First-principles data

Within LAK on r2SCAN geometries, a Ga atom (bonded to 4 O; 3.00 Å from the defect) at an O vacancy holding one H (charge -1; as H on metal; the missing O was bonded to 1 In, 1 Ga and 1 Zn; nearest metals In at 2.0 Å, Zn at 2.0 Å, Ga at 2.0 Å, Ga at 3.0 Å and Zn at 3.7 Å) in amorphous InGaZnO4 of low density (4.75 g/cm³) (remark: such values missed their lab check; a learned potential made the glass; it may ionize in a larger cell; metals trap two of the electrons, and in HSE06 such forms are almost never as stable as charge +1) is found to have a ⁷¹Ga C_Q of -13.7 MHz.
Within LAK on r2SCAN geometries, a Ga atom (bonded to 4 O; to 5 O without the defect; 3.82 Å from the defect) at an O vacancy (charge +2; the missing O was bonded to 3 Ga; nearest metals Ga at 2.4 Å, Ga at 2.4 Å, Ga at 3.0 Å, Ga at 3.2 Å and Ga at 3.5 Å) in amorphous Ga2O3 (remark: such values missed their lab check; a learned potential made the glass; includes a lasting rearrangement of the glass) is found to have a ⁷¹Ga C_Q of 18.4 MHz.
A Ga atom (bonded to 4 O; 3.38 Å from the defect) at interstitial H (charge -1; as H on metal; nearest metals Zn at 1.7 Å, Zn at 1.8 Å, Ga at 2.5 Å, Zn at 3.1 Å and Ga at 3.3 Å) in amorphous GaZnO_x (Ga/Zn = 1/1) was studied in LAK on r2SCAN geometries (remark: such values missed their lab check; a learned potential made the glass; usually not the lowest form at this charge), where its ⁷¹Ga C_Q equals -16.6 MHz.
A Ga atom (bonded to 4 O and 1 H; to 4 O without the defect; 1.83 Å from the defect) at an O vacancy holding one H (charge +1; as H on metal; the missing O was bonded to 1 In, 1 Ga and 2 Zn; nearest metals Ga at 1.8 Å, Zn at 1.9 Å, In at 2.4 Å, Zn at 2.6 Å and Ga at 3.6 Å) in amorphous 1:3:2 indium-gallium-zinc oxide was studied in HSE06 on r2SCAN geometries (remark: such values missed their lab check; a learned potential made the glass), where its ⁷¹Ga C_Q equals 15.3 MHz.